gallium aluminum arsenide GaAl$_2$As$_3$ (I$\bar{4}$m2), -1% uniaxial deformation along [001] | PET-MAD-S 1.6 (machine-learned potential) | minimum optical phonon frequency ω$_{min}$ at the Γ point (imaginary modes negative) 85.83 cm-1
BiTeCl (P63mc), +1.6% biaxial strain in the (0001) plane, other dimensions held | r2SCAN+D3(BJ) | strain-induced change in total energy 2.740 meV per atom | average in-plane stress (tensile positive) 1.101 GPa
C15 CaAl$_2$ | DFT (PBEsol) | density of electronic states g(E) within roughly 0.2 eV on either side of the Fermi level 0.455 states/eV per atom
Hf2ZrTiSe8 (P-3m1), -1.2% biaxial strain in the (0001) plane | r2SCAN+D3(BJ) | lattice parameter a 3.666 Å | c lattice constant 24.69 Å | ρ 6.516 g/cc | avg. NN distance r$_{NN}$ 2.633 Å | shortest Ti–neighbor distance in the first coordination shell 2.576 Å | longest Ti bond length in the first coordination shell 2.576 Å
CoNiCu intermetallic (I4mm) | DFT (PBEsol) | density of electronic states g(E) within roughly 0.2 eV on either side of the Fermi level 0.884 states/eV per atom | average band velocity magnitude at E$_F$ 3.177 10⁵ m/s | electron spin polarization in an energy window around E$_F$ -64.63 % | shear modulus (VRH average) 92.88 GPa | aggregate Young's modulus Y (VRH) 242.0 GPa | second-order elastic constant C$_{11}$ 365.2 GPa
Al$_2$AsSb (R3m) | DFT (PBEsol) | electron effective mass m* 0.10 m_e
hexagonal sodium antimonide (P6$_3$/mmc), 8 GPa | DFT (r2SCAN) | relative change in volume ΔV/V$_0$ -20.61 %
Pt3TeSSe4, sheet | DFT (PBE) (remark: doubtful) | ionization potential 5.69 eV
copper thiophosphate (Cu$_3$PS$_4$) (Pc) | DFT (PBE) | density of electronic states g(E) within roughly 0.4 eV on either side of the Fermi level 0.488 states/eV per atom
chromium titanium tungsten nitride CrTiWN$_3$ (P3m1) | PET-OMat-S (machine-learned potential) | shear modulus (VRH average) 92.41 GPa | aggregate Young's modulus Y (VRH) 249.2 GPa | second-order elastic constant C$_{11}$ 416.9 GPa | second-order elastic constant C$_{12}$ 182.9 GPa | second-order elastic constant C$_{13}$ 225.5 GPa | second-order elastic constant C$_{33}$ 363.5 GPa
WMo3N4 (Fmm2) | DFT (PBEsol) | calculated band-gap energy 0.00 eV
tungsten disulfide (WS$_2$) (P6$_3$/mmc), +1% (0001) biaxial strain | GW (G0W0 from LDA) | calculated band-gap energy 1.23 eV [experiment: unstrained WS2 (P63/mmc): band gap 1.3 eV (approximate)]
lutetium niobate (LuNbO$_4$) (Cmmm) | DFT (PBEsol) (remark: doubtful) | harmonic mean of the directional hole effective masses 2.365 m_e
rock-salt lead telluride, 1 GPa | HSE06@PBE | calculated smallest valence-to-conduction band gap at the same k-point 0.938 eV [experiment: PbTe (rocksalt, Fm-3m) at ambient pressure: smallest direct gap 0.32 eV (300 K, direct)]
tetragonal Sr₂RuSnO₆ (No. 123) | DFT (PBE) | net magnetic moment μ 0.15 μB/atom
Ni6InAs (P4/mmm), -1.2% biaxial strain in the (100) plane | MACE-MPA-0 (machine-learned potential) | volume 12.2 Å3/atom
GeSi$_3$C$_6$ (Cm) | GFN1-xTB (tight binding) (remark: doubtful: it relaxed to a cell whose proportions differ from the given one's by over 8%) | bulk modulus B 170 GPa
Sr2Br3I (P-6m2) | DFT (LDA) | enthalpy of formation -2.09 eV atom⁻¹
GeSi$_3$ (Fmm2), -1% (100) biaxial strain | GFN1-xTB (tight binding) | strain-induced change in total energy 1.997 meV per atom | average in-plane stress (tensile positive) -1.347 GPa
W$_3$MoS$_5$Se$_3$ (Cm) | DFT (LDA) (remark: doubtful: it includes the strain energy of another functional's geometry) | enthalpy of formation -0.89 eV atom⁻¹
PtNi$_4$CuAl$_6$ intermetallic (Pm), +0.5% uniaxial deformation along [010] | DFT (r2SCAN) | density of electronic states g(E) within roughly 0.4 eV on either side of the Fermi level 0.311 states/eV per atom
BeZnSnGeP4 (I-4), +2.25% shear strain between [001] and [110] | HSE06@PBE | calculated band-gap energy 1.68 eV
hafnium tungsten titanium oxide HfWTi$_2$O$_8$ (Pmm2), -1.5% (001) biaxial strain | DFT (PBEsol) | longest Ti bond length in the first coordination shell 2.009 Å | (001) out-of-plane strain 2.559 %
RbPbI$_2$Br (P4/mmm), 2 GPa | PBE+D3 | calculated band-gap energy 0.81 eV